First-principles data

the reaction CHCHCHC* → CHCHC* + CH* on Ru(10-11)
functional: r²SCAN+rVV10//rev-vdW-DF2
remark: not checked against measurements
reaction energy at infinite separation of the adsorbed species: -0.63 eV